{"compound": "Cu(111) (clean surface)", "system": "O atom (bonded to H and C) of intact adsorbed ethylene glycol, θ = 1.14 nm⁻²", "method": "RPBE ΔSCF on r²SCAN+rVV10 geometries", "remark": "not checked against measurements", "core-level O 1s binding-energy shift (relative to O bonded to H and C in gaseous glycol, 1.43 Å from its heavy neighbour, after adding the adsorbate-free surface's work function) [eV]": -1.96}
{"compound": "Cl2 adsorbed on Si(100)-(2×1), with one Cl on each dimer atom", "system": "coverage 0.85 per nm², intact", "method": "rev-vdW-DF2//r²SCAN+rVV10", "remark": "not checked against measurements; at best metastable, as a reacted form is lower in r2SCAN+rVV10", "adsorption energy, defined as E(adsorbate/surface) − E(surface) − E(free adsorbate) [eV]": -0.16}
{"compound": "amorphous form of InGaZnO4", "system": "In atom (bonded to 5 O; 3.88 Å from the defect) at an O vacancy (charge +2; the missing O was bonded to 2 Ga and 1 Zn; nearest metals Zn at 1.8 Å, Ga at 2.2 Å, Ga at 2.3 Å, Zn at 2.9 Å and Zn at 3.4 Å)", "method": "HSE06 on r²SCAN geometries", "remark": "such values missed their lab check, which had only other elements; a learned potential made the glass", "nuclear quadrupole interaction constant C_Q(¹¹⁵In) [MHz]": -161}
{"compound": "nonpolar orthorhombic Pbcn polymorph of HfO2 at cation fractions of 12.5% Ga and 12.5% Ta", "system": "cell and ions relaxed to zero stress, single Hf24Ga4Ta4O64 SQS cell", "method": "HSE06 on r²SCAN+rVV10 geometries", "remark": "not checked against measurements", "theoretical E_gap (counting any defect levels) [eV]": 5.35}
{"compound": "conversion of adsorbed CH3CHC(O)CHC and adsorbed oxygen into adsorbed CH2CHC(O)CHC and adsorbed OH on Ru(0001)", "method": "RPBE//rev-vdW-DF2", "remark": "not checked against measurements", "ΔEr (each adsorbed species calculated separately) [eV]": 0.42}
{"compound": "the gas-phase reaction cyclo[C(CCH2)CHCHCHCH] → cyclo[C(CCH)CHCHCHCH] + H", "method": "a collision-limit estimate on PBE0-D3(BJ) with Lindemann falloff", "remark": "not checked against measurements", "log10 of the upper limit to the rate constant in s⁻¹ at 300 °C in 100 Pa of N2": -13.9}
{"compound": "the gas-phase dissociation InPhCl2⁻ → InCl2⁻ + Ph", "method": "ωB97M-V//ωB97X-D3(BJ)", "remark": "not checked against measurements", "dissociation energy (T = 0 K) [eV]": 1.56}
{"compound": "otherwise H-passivated 4H-SiC(11-20)", "system": "reaction BH3(g) → BH2* + H* (dissociative adsorption; BH2 goes to the C atom and H to the Si atom) at two bonded surface atoms (bare Si and bare C), periodic surface cell, 1.07 nm²", "method": "ωB97M-V//r²SCAN+rVV10", "remark": "not checked against measurements; the adsorbed state is at another site", "adsorption energy before reaction (negative if bound) [eV]": -0.82}
{"compound": "a free-standing (100) film of 6 cation layers cut from antipolar orthorhombic (Pbca) HfO2", "system": "indexed on a 10.0 × 5.2 × 5.0 Å cell, with 1 × (O added as a peroxide) on each face per 26 Å² cell", "method": "r²SCAN on r²SCAN+rVV10 geometries", "remark": "not checked against measurements", "surface energy σ (mean of both faces, relative to the crystal and free O2 at 0 K) [J/m^2]": 2.17, "formation energy relative to monoclinic P21/c bulk and gas-phase O2 at 0 K [meV per cation]": 637.1, "energy of the uncleaved crystal above the bulk monoclinic phase (space group P21/c) [meV per cation]": 44.1, "ΔE_rxn for bare film + O2 → surface peroxide, per O added (negative if exothermic) [eV]": 0.092, "abs. face-to-face vacuum-level offset [eV]": 0.00}
{"compound": "reaction Ta(NH2)(g) + e⁻ → Ta⁺(g) + NH2⁻(g) + e⁻", "method": "r²SCAN-D4//ωB97X-D3(BJ)", "remark": "not checked against measurements; an atom's spin-orbit lowering may be too small", "thermochemical threshold Eth(0 K) [eV]": 10.84}
{"compound": "Mo3Si-on-Mo3Si(110) thermal ALD (Si-terminated starting surface, MoF5 pulse, then SiHCl3 pulse, then H2 pulse)", "system": "doses: 10 Pa for 2 s then 100 Pa for 10 s then 100 Pa for 10 s, with 5 s purges", "method": "a mean-field microkinetic model on r²SCAN+rVV10//rev-vdW-DF2 (worse than guessing on published processes)", "remark": "this model missed its lab check; growth from the precursor alone may be false; some by-products' volatility is assumed; saturation is unsure, as dense layers rebuild the surface; no growth of Mo3Si; that may be false, as this functional puts deposition too far uphill", "net growth per cycle (GPC) of Mo at 100 °C [atoms/nm²]": 0.14, "net growth per cycle (GPC) of Si at 100 °C [atoms/nm²]": 0.28}
{"compound": "F-terminated α-quartz SiO2(0001) (9.7 F/nm²)", "system": "etch step (*O)SiF3 + HF(g) → *OH + SiF4(g) (HF breaking the last Si-O back bond; once the site has reacted with 1 HF), supercell cross-section 1.44 nm²", "method": "rev-vdW-DF2//r²SCAN+rVV10", "remark": "not checked against measurements", "reactant adsorption energy (negative if bound) [eV]": -0.24, "reaction energy ΔEr (free reactants → free products) [eV]": -0.19, "ΔE_rxn from isolated reactants to adsorbed products (before desorption) [eV]": -0.53, "energy required to desorb the volatile reaction product [eV]": 0.34}
{"compound": "amorphous oxide with a metal composition of In:Ga:Zn = 1:2:1", "system": "O atom (bonded to 2 In and 2 Ga; 2.73 Å from the defect) at an O vacancy holding two H (charge +2; as one H on metal and a hydroxyl; the missing O was bonded to 2 In, 1 Ga and 1 Zn; nearest metals Zn at 2.0 Å, Ga at 2.1 Å, In at 2.5 Å, In at 2.9 Å and Ga at 3.2 Å)", "method": "r²SCAN", "remark": "not checked against measurements; a learned potential made the glass; without the cell's charged background, about 0.2 eV higher per unit of positive charge; with the core hole its sign may differ", "initial-state ΔBE(O 1s) vs. the O mean in the defect-free film [eV]": -0.03, "ΔEB(O 1s, initial state) with respect to the same site in the defect-free cell [eV]": 0.06}
{"compound": "vacuum-separated Hf0.5Zr0.5O2 (110) slab containing 6 cation planes and constructed from the tetragonal structure (space group P42/nmc)", "system": "indexed with a = 3.6 Å, b = 3.6 Å, c = 5.2 Å, alternating Hf/Zr layers, coverage of 2 HF per 26 Å² surface cell on each side", "method": "r²SCAN+rVV10", "remark": "not checked against measurements; it may have no barrier to the lower form; only metastable", "average cation Bader charge in cation layer 1 from the surface (averaged over both surfaces) [e]": 2.74, "average cation Bader charge in cation layer 2 from the surface (averaged over both surfaces) [e]": 2.67, "average cation Bader charge in cation layer 3 from the surface (averaged over both surfaces) [e]": 2.68}
{"compound": "gaseous Zn(iPr)2⁺", "system": "doublet, cation of: diisopropylzinc", "method": "ωB97X-D3(BJ)", "vibrational zero-point energy [eV]": 5.013}
{"compound": "wurtzite GaN with Sc on 33.3% of the cation sites, with the dopants filling adjacent basal planes in turn", "system": "stress-free, Ga32Sc16N48 cell, uniform polarization reversal through the layered hexagonal structure", "method": "GGA-PBEsol", "half of the polarisation reversal 2P_s along the c-axis [μC/cm2]": 120.5}